{"compound": "Sm5Zn4In", "space_group": "P4/mmm", "system": "(001) surface", "method": "r2SCAN", "surface energy γ [J/m^2]": 1.22}